1. ordered Zr3In0.75Ga0.25 (P4/mmm), In_Zr× (site 2 of 5), 32-atom supercell: DFT (PBEsol) density of states within about 0.4 eV of the Fermi level 0.905 states/eV per atom
2. Nb6WC2N5 (P1): DFT (PBEsol) density of states within about 0.4 eV of the Fermi level 0.302 states/eV per atom
3. BaAgAl3 (I4mm), neutral Ag-on-Al antisite (5-fold site), 25-atom cell: HSE06 hybrid DFT density of states within about 0.4 eV of the Fermi level 0.355 states/eV per atom
4. As3 Nb5 P3 Ta1 (Imm2), V_Ta×, 48-atom supercell: vdW-DF2 density of states within about 0.4 eV of the Fermi level 0.427 states/eV per atom
5. La8 Sb3 Sn1 Te4 (R-3m): r2SCAN+D3(BJ)-ATM density of states within about 0.4 eV of the Fermi level 0.399 states/eV per atom
6. Ag1 Au7 In6 Sn2 (Pmm2), Ag_Sn× (next to 2 Ag and 5 Au), 32-atom supercell: DFT-LDA density of states within about 0.4 eV of the Fermi level 0.315 states/eV per atom
7. Al3 Y2 Zn1 (Fmmm), V_Y× (next to 8 Al, 2 Y and 4 Zn), 36-atom supercell: SOGGA density of states within about 0.4 eV of the Fermi level 0.508 states/eV per atom
8. ordered Sn0.5Ge0.5 (R3m), Al_Sn (site 1 of 4), on 1 of 16 sublattice sites: DFT (PBEsol) density of states within about 0.4 eV of the Fermi level 0.144 states/eV per atom